We ran DFT (PBEsol) on a bismuth-for-antimony substitution in Hf4AlC2Sb (P-6m2, hexagonal) (1 in 4) and found that its density of states within about 0.4 eV of the Fermi energy is 0.367 states/eV per atom. When a bismuth-for-carbon substitution in CuBC4N4 (copper(I) tetracyanoborate) (P-43m, cubic) (1 in 16) is calculated with HSE06 hybrid DFT (remark: doubtful: the run may have ended in a false, metastable or unconverged electronic or spin state), the theoretical E_LUMO − E_HOMO is 0.000 eV, the total magnetic moment per cell is 0.000 μB and the maximum local spin moment is 0.002 μB. We ran r2SCAN meta-GGA on Ta2NbWC4(110) (P4mm, tetragonal) (4.4 Å film) and found that its work function φ is 3.46 eV. When TiTaPt2Al4 (Pmm2, orthorhombic) is calculated with r2SCAN meta-GGA, the a-axis length is 3.917 Å, the cell parameter along the b axis is 3.858 Å, the lattice parameter c is 8.290 Å, the ρ_calc is 9.636 g/cc, the average nearest-neighbor distance is 2.746 Å and the mean nearest-neighbour (NN) distance of tantalum for a coordination number of 12 is 2.805 Å. We ran DFT (PBEsol) on the (010) surface of TeO2 (Fdd2) (7.9 Å film) and found that its surface formation energy is 0.52 J/m^2. We ran DFT-LDA on PdSn4(101) (P4/nbm, tetragonal) (8.5 Å film) and found that its work function φ is 4.39 eV. When LaBiO4(001) (C2/c, monoclinic) (6.2 Å film) is calculated with HSE06 hybrid DFT, the theoretical energy gap is 2.36 eV. When a vanadium-for-zirconium substitution (site 2 of 2) in Mg2Zr3O8 (C2/m, monoclinic) (1 in 6) is calculated with CAM-B3LYP (remark: doubtful), the theoretical maximum bandgap in the neighbourhood of the Fermi energy is 6.463 eV. When Na substituting for Sr in Sr2VPO7 (Cm) (1 in 6) is calculated with optB88-vdW (remark: doubtful: it includes the strain energy of another functional's geometry), the substitutional energy is 5.21 eV. When P substituting for S (site 1 of 2) in In3Se2S2 (R3m) (1 in 8) is calculated with r2SCAN meta-GGA, the a-axis length is 7.968 Å, the lattice parameter c is 19.93 Å, the avg. dopant–NN distance (4 neighbors) is 2.582 Å and the change in cell volume per atom is 0.872 %. We ran vdW-DF-C09 on LaFe4Al8 (C2/m, monoclinic) and found that its density of states within about 0.4 eV of the Fermi energy is 0.635 states/eV per atom, its spin polarization near the Fermi level is -32.48 % and its maximum local spin moment is 1.449 μB. We ran HSE06 hybrid DFT on a hafnium-for-tantalum substitution (11-fold site) in TaRuB (Pmma, orthorhombic) (1 in 12) (remark: doubtful: the cell isn't fully relaxed) and found that its density of states within about 0.4 eV of the Fermi energy is 0.276 states/eV per atom.